Task: estimate the PET-OMat-S (machine-learned potential) result for indium gallium arsenide (InGaAs<sub>2</sub>) (Cm) (uniaxial strain ∥ [010]: -0.8%).
Answer: cell volume per atom 27 Å³/atom

Task: estimate the PBEsol result for chromium aluminum nitride (CrAl<sub>2</sub>N<sub>3</sub>) (Pmmn) (using the TiAl<sub>2</sub>N<sub>3</sub> cell parameters).
Answer: magnetic moment 0.4 Bohr magnetons per atom